{"formula": "CoHfS3", "sg": "P21/m", "xc": "r2SCAN+rVV10", "calculated smallest direct band-gap energy Eg,dir [eV]": 0.43}
{"formula": "Bi3GaSe6", "sg": "P2_1/m", "xc": "r2SCAN", "calculated smallest direct band-gap energy Eg,dir [eV]": 1.48}